According to scalar-relativistic r²SCAN, an isolated pair of neutral B and Si atoms (lowest electronic state found, spin-unrestricted) has a spin-squared expectation value ⟨S²⟩ at 0.07 Å of 0.75, a spin-squared expectation value ⟨S²⟩ at 0.1 Å of 0.75, a spin-squared expectation value ⟨S²⟩ at 0.125 Å of 0.75, a spin-squared expectation value ⟨S²⟩ at 0.15 Å of 0.75, a spin-squared expectation value ⟨S²⟩ at 0.2 Å of 0.75 and a spin-squared expectation value ⟨S²⟩ at 0.25 Å of 0.77.